First-principles data

Compound, Space group, Case, Theory, IP [eV]
RbCaBr3, Pnma, "(010) surface, ending in Br over Ca, from the bulk band edges", HSE06 hybrid DFT, 7.40
Cu2In2Se3S, C2, "(001) surface, ending in Cu over Se, from the bulk band edges", HSE06 hybrid DFT, 5.62
Zn2MnPd2O8 (100) surface, C2/m, "Zn termination above 4 O, from the bulk band edges", HSE06 hybrid DFT, 7.77
Nb3Se5Cl7, P21/m, "(10-1) surface, ending in 3 Se over Cl, from the bulk band edges", HSE06 hybrid DFT, 5.99